Calculated properties

r²SCAN-D4//rev-vdW-DF2 run on solid Fe(C5H3BrI)(C5H5) (C5H3BrI has SMILES Brc1c[cH-]cc1I), molecular crystal, P212121, Z = 4 (primitive cell) (remark: the same calculation in rev-vdW-DF2 missed its lab check on differences between like compounds; melting and decomposition are ignored; this method overstates metal-organics' vapor pressures, on average over tenfold) finished: log10(p_vap/Pa) at 25 °C = 1.3, log10(p_vap/Pa) at 50 °C = 2.4, log10(p_vap/Pa) at 100 °C = 4.2, log10(p_vap/Pa) at 150 °C = 5.5, T_sub at a vapor pressure of 1 Torr = 317 K
HSE06 run on ordered AlSb0.125As0.875 in F-43m, No. 216, Al-site Zr (ZrAl), ordered alloy, 16e Wyckoff site, 4-fold As coordination, average bond length 2.48 Å (remark: this method missed its lab check on levels) finished: emission bandwidth at 300 K for hole capture by a center of charge 0 = 0.20 eV
PBEsol run on Nb in Im-3m, Li on Nb's site (remark: this method makes the host too soft in shear; a doubtful electronic state; this method missed its lab check) finished: change in defect formation energy at -1.5% volumetric strain under hydrostatic deformation = -55 meV, change in defect formation energy at +1.5% volumetric strain under hydrostatic deformation = 44 meV, formation energy relative to the unstrained crystal at -2% biaxial strain in the (110) plane = -74 meV, formation energy relative to the unstrained crystal at +2% biaxial strain in the (110) plane = 17 meV, ΔE^f (σ ∥ [100], ε = -1%) = -15 meV, ΔE^f (σ ∥ [100], ε = +1%) = 5 meV
r2SCAN run on glassy Ga2O3, Ga atom (bonded to 4 O; to 5 O without the defect; 2.25 Å from the defect) at an O vacancy (charge 0; the missing O was bonded to 3 Ga; nearest metals Ga at 1.4 Å, Ga at 1.8 Å, Ga at 2.2 Å, Ga at 2.8 Å and Ga at 3.0 Å) (remark: such values missed their lab check; a learned potential made the glass) finished: C_Q(⁷¹Ga) = 25.9 MHz, quadrupolar asymmetry = 0.36
r2SCAN run on amorphous In-Ga-Zn oxide (In:Ga:Zn = 3:2:1), O atom (neighbours Ga at 1.93 Å (which has 4 O), Ga at 1.99 Å (5 O), Zn at 2.06 Å (4 O), In at 2.29 Å (6 O); 2.32 Å from the defect) at an O vacancy with one H 6.8 Å away (charge +1; as H on metal; the missing O was bonded to 2 In, 1 Ga and 1 Zn; the metals nearest to the vacant site are Zn at 1.9 Å, In at 1.9 Å, Ga at 2.3 Å, In at 2.5 Å and In at 3.4 Å) (remark: such values missed their lab check; a learned potential made the glass; includes a lasting rearrangement of the glass) finished: oxygen-17 quadrupolar coupling C_Q = 2.32 MHz, quadrupolar asymmetry = 0.27
r²SCAN+rVV10 run on a single Ru adatom on Ta(110) with Mg in a quarter of its top layer (remark: the adatom is metastable, as it's lower once it enters or rearranges the surface; the added element's arrangement is assumed) finished: shortest distance to an Ta atom at the most stable adsorption site = 2.45 Å, height above the topmost atom of the clean surface at the most stable adsorption site = 1.09 Å, Bader charge at the lowest-energy site = -1.25 e, size of the adatom's Hirshfeld spin moment at its lowest-energy binding site = 0.00 μB
RPBE run on O dangling bond (backbond to one Si) near the SiO2/strained-Si0.5Ge0.5(001) interface, Si0.5Ge0.5 strained to Si, 5.3 Å into the amorphous SiO2 from interface 1, total charge 0, reaction: O-H + H′2 → O-H′ + HH′ (remark: one path at one site in one model; the reactants have a lower arrangement; the same calculation in HSE06 missed its lab check) finished: forward energy barrier = 2.61 eV
PBEsol run on 3-atom Mg cluster adsorbed on H-passivated Si(100)-2×1, one H bonded to every dimer atom, minimum-energy configuration found, non-reacted with the surface (remark: the same calculation in r2SCAN+rVV10 missed its lab check) finished: formation energy per atom with respect to bulk metal = 0.99 eV, average binding energy per atom of the supported cluster, free-atom reference (positive = bound) = 0.72 eV
r²SCAN+rVV10 run on Co_2 cluster on α-cristobalite SiO2(101) (4.9 NH2/nm²) (remark: the surface is metastable, as it has a lower form; this method missed its lab check; reactions weren't searched for, so a lower one may exist) finished: energy difference E(surface bonds broken) − E(lowest intact form) = -1.40 eV
RPBE run on ZrC in Fm-3m, No. 225, fully relaxed (001)[110] shear deformation (remark: not checked against measurements) finished: engineering shear strain at peak shear stress = 24.5 %
r²SCAN+rVV10 run on bare rutile SnO2(110), etch step *Sn + *OH + HCl(g) → *Sn-Cl + H2O(g) (HCl turning OH into H2O; once the site has reacted with 1 HCl), 1.29 nm² cell (remark: not checked against measurements; sensitive to the slab's thickness) finished: energy of the separated products relative to the separated reactants = 1.17 eV, reaction energy ΔE at the most favourable site found (isolated reactants to isolated products) = 0.16 eV, reaction energy from separated reactants to adsorbed products = -1.10 eV
LAK on r²SCAN geometries run on non-crystalline Ga-Zn oxide of metal composition Ga:Zn = 1:1, Ga atom (bonded to 4 O; 3.55 Å from the defect) at interstitial H (charge -1; as H on metal; nearest metals Zn at 1.7 Å, Zn at 1.7 Å, Ga at 3.1 Å, Ga at 3.2 Å and Ga at 3.4 Å) (remark: such values missed their lab check; a learned potential made the glass; usually not the lowest form at this charge; the sign means little, as η is near 1) finished: C_Q(⁷¹Ga) = -14.1 MHz
r²SCAN + transition-state theory with a kT/h prefactor run on O vacancy near the monoclinic-HfO2(001)/amorphous-SiO2 interface, 5.9 Å into the monoclinic HfO2 from interface 2, total charge +1, reaction: H in the O vacancy → the vacancy + H on a nearby anion (remark: one path at one site in one model; not checked against measurements) finished: log10 of the ZPE-corrected forward rate constant in s⁻¹ at 125 °C = -30.4, log10 of the ZPE-corrected forward rate constant in s⁻¹ at 400 °C = -12.5
PBEsol (partly with r²SCAN force constants) + T-matrix and Boltzmann transport run on m-ZrO2, Zr-site Fe (FeZr), defect conc. 1E20/cm3, q = -1, 5 unpaired e⁻, directional avg., excl. free-carrier scattering (remark: the same calculation in r2SCAN missed its lab check on dopants that give free carriers; the defect's scattering is probably a little low; leaves out scattering by the defect's spin or reorientation; the host's anharmonic force constants fit less well than usual) finished: lattice thermal conductivity at 300 K with a boundary scattering length of 20 nm = 4.69 W/(m·K), lattice thermal conductivity at 300 K with a boundary scattering length of 100 nm = 6.62 W/(m·K), lattice thermal conductivity at 300 K with a boundary scattering length of 1000 nm = 8.55 W/(m·K)
r²SCAN+rVV10 run on bare In0.5Ga0.5As(110), surface Ga atom (bonded to 3 As, and to O of the adsorbate; 0.6 Å below the adsorbate-free surface's top heavy atom) beside intact adsorbed MoO2Cl2, coverage 0.69 per nm² (remark: the alloy is an ordered stand-in) finished: minimum bond distance r_min(Ga–As) = 2.45 Å, Ga-As bond length (max) = 2.46 Å, Ga–O bond length to the adsorbate = 2.06 Å
rev-vdW-DF2 run on reaction Ir(EtCp)(chd)* → Ir(EtCp)* + chd* on Ir(111) precovered with 5.6 CO per nm², 1.61 nm² cell, chd: 1,3-cyclohexadiene (remark: the barrier may be too high, as the path starts above the reactants' lowest state; DFT didn't follow the whole path) finished: length of the breaking Ir-C bond in the transition state = 2.12 Å, magnitude of the imaginary frequency at the transition state in the rigid-slab approximation = 109 cm-1, Bader charge on the adsorbate in the transition state (net) = 0.87 e, ΔE_ZPE‡ for the forward reaction = -0.02 eV
TASK run on V_O with added H near the a-ZrO2/a-Al2O3 interface, 5.4 Å into the a-ZrO2 from interface 1 (remark: one site in one model; the passivant doesn't stay bonded at the defect; includes a wider rearrangement of the stack; the same calculation in HSE06 missed its lab check) finished: Fermi level above the amorphous ZrO2 VBM at which charge states +3 and +1 have equal formation energy = 2.41 eV
ωB97M-V/C-PCM//B3LYP-D4 run on hydrolysis of the Ge–Si bond in the SiGe cluster model GeH2(SiH3)-SiH3 by H2O in aqueous solution, model with 4 extra explicit waters, reacting directly in pure water without forming an adduct (remark: this method missed its lab check; in ωB97M-V/SMD it lies below a neighboring minimum, so is no barrier from that side) finished: free energy of the second transition state (Ge–O bond breaking and hydrogen transfer) with respect to the isolated reactants at 25 °C = 181.7 kJ/mol
HSE06-D3(BJ)//r²SCAN+rVV10 run on NiCl2(10-14) with one added NiCl2 unit, reaction Ni(NMe2)* + Cl* + HNMe2(g) → Ni(NMe2)2* + HCl(g) at the added Ni atom (originally bonded to 4 Cl), 1.44 nm² cell (remark: not checked against measurements) finished: energy of reaction for ligand uptake = 0.61 eV
r²SCAN+rVV10 run on Pca2₁ ZrO2 with 3.12% Be on cation sites, compensated by vacancies on 1.56% of O sites, Zr31BeO63 SQS (one configuration), (111) film strained biaxially by +2%, collective polarization reversal, o-t-o path finished: anion switching displacement relative to the cations (mean) = 0.470 Å, effective charge per anion over the polarization reversal path = -1.96 e
r2SCAN run on Ga substituting for Hf near the a-HfO2/a-In3GaZn2O8 interface, 2.0 Å into the amorphous HfO2 from interface 2, at a site bonded to 7 O, Fermi level at the VBM of amorphous In3GaZn2O8, against α-Ga and hcp Hf (remark: one site in one model; not checked against measurements) finished: E_f (q = +1) = 7.02 eV, E_f (q = -1) = 7.73 eV
BEEF-vdW on rev-vdW-DF2 geometries run on clean Cu(110), ordered monolayer of the phosphonic acid C8H19O3P (R-PO(OH)2 → RPO3H* + ½ H2, R = octyl), coverage 4.46 molecules nm⁻², 2 per surface cell (remark: not checked against measurements) finished: bare-surface work function Φ0 = 4.65 eV
r2SCAN run on PtAl2 in Fm-3m, fluorite-type structure, under a constant hydrostatic pressure of 4 GPa, in tension along [100], other stresses relaxed, stress and strain counted from the hydrostatic state (remark: not checked against measurements; approximate; only a few wavevectors were tested) finished: σ_true at first loss of stability (elastic instability) = 6.97 GPa, critical engineering tensile strain εc for the first lattice instability = 8.1 %
HSE06 run on Cr on Mo's site beside an adatom of H in free-standing monolayer 2H-MoSe2 (remark: the defect holds the carrier little better than the perfect sheet does; the same atoms are lower as another defect; such values missed their lab check) finished: double acceptor level (-1/-2) above Ev = 2.22 eV, double acceptor level (-1/-2) below Ec = -0.24 eV, (-1/-2) charge transition level relative to the vacuum level = -3.51 eV